Computed values

## one Cd atom on a perfect, vacancy-free 1T-TiS₂ ML sheet (freestanding)
HSE06+rVV10 on r2SCAN+rVV10 geometries results
remark: not checked against measurements
cross-layer diffusion barrier starting at the landing site: 2.82 eV

## one zinc atom on an unsupported 1H-MoTe₂ monolayer with a pair of tellurium vacancies stacked directly above one another in the two faces
HSE06+rVV10 on r2SCAN+rVV10 geometries results
remark: not checked against measurements; the path didn't fully converge; may not be converged; a trap on the path costs more to leave; assumes that the spin changes freely; leaving the opening costs more
cross-layer diffusion barrier starting at the landing site: 0.40 eV

## single Cs atom on freestanding monolayer 1H-WSe₂ with one W and its six coordinating Se atoms removed
HSE06+rVV10 on r2SCAN+rVV10 geometries results
remark: not checked against measurements; the empty opening is metastable; leaving the opening costs more
cross-layer diffusion barrier starting at the landing site: 1.12 eV

## one Cs atom on free-standing pristine monolayer GaSe
HSE06+rVV10 on r2SCAN+rVV10 geometries results
remark: not checked against measurements; may not be converged
cross-layer diffusion barrier starting at the landing site: 4.42 eV

## one Y atom on an unsupported 1H-MoS₂ monolayer in which a single Mo is replaced with Nb
r2SCAN+rVV10 results
remark: not checked against measurements; assumes that the spin changes freely
cross-layer diffusion barrier starting at the landing site: 5.75 eV

## single In atom on free-standing 1H-MoS₂ monolayer with a double O_S substitution at one S column
rev-vdW-DF2 on r2SCAN+rVV10 geometries results
remark: not checked against measurements
cross-layer diffusion barrier starting at the landing site: 6.76 eV

## one Pt adatom on freestanding perfect 1H-WSe₂ monolayer with the in-plane lattice expanded by 6% biaxially
HSE06+rVV10 on r2SCAN+rVV10 geometries results
remark: not checked against measurements; a trap on the path costs more to leave
cross-layer diffusion barrier starting at the landing site: 1.00 eV

## Sr adatom on free-standing O-doped 1H-WS₂ monolayer (one upper-face S replaced by O)
rev-vdW-DF2 on r2SCAN+rVV10 geometries results
remark: not checked against measurements; assumes that the spin changes freely
top-to-bottom penetration barrier (Eb) from the as-landed adsorbed state: 8.58 eV
activation energy for passing through the sheet from below, starting from the landing site: 7.81 eV

## V adatom on free-standing O-doped 1H-MoTe₂ monolayer (one upper-face Te replaced by O)
r2SCAN+rVV10 results
remark: not checked against measurements; a trap on the path costs more to leave; from below, a trap on the path costs more to leave
top-to-bottom penetration barrier (Eb) from the as-landed adsorbed state: 1.53 eV
activation energy for passing through the sheet from below, starting from the landing site: 0.71 eV

## one H atom on free-standing monolayer h-BN with a single B vacancy
HSE06-D3(BJ) on r2SCAN+rVV10 geometries results
remark: r2SCAN+rVV10 missed the one such barrier measured; the top is no saddle, but the path's highest minimum; only between two bound sites, not for getting free; leaving the opening costs more; partly strain, at r2SCAN+rVV10's lattice constant
barrier height for translocation through the sheet starting from where it lands: 0.00 eV

## one V atom on a free-standing 1H-MoSe₂ sheet with an isolated Mo vacancy
r2SCAN+rVV10 results
remark: not checked against measurements; a trap on the path costs more to leave; leaving the opening costs more
cross-layer diffusion barrier starting at the landing site: 0.04 eV